Crystal, System, Method, Mean in-plane Young's modulus of the sheet [N/m]
HfSSe, sheet, PBEsol, 74.66
WSSe, 2D form, PBE, 84.14
CuI, 2D form, GFN1-xTB (tight binding), 33.53
GeS, 2D form, PBE, 19.85
WTe2, 2D form, SCAN, 94.23
Pb2SSe, 2D form, PBEsol, 44.76
AgSbBr4, 2D form, PET-MAD-S 1.6 (machine-learned potential), 14.40
AuBr, 2D form, PET-OMAD-S+D3(BJ) (machine-learned potential), 14.42